At the HISS level, Ge_Ga near the interface of Al2O3-capped, cation-terminated In0.5Ga0.5As(001) (3.6 Å deep in In0.5Ga0.5As, from interface 1 at its cation-terminated top (001) face bordering Al2O3) (remark: one site in one model; shallow levels aren't counted) shows a stable charge across the gap of In0.5Ga0.5As of 1 e.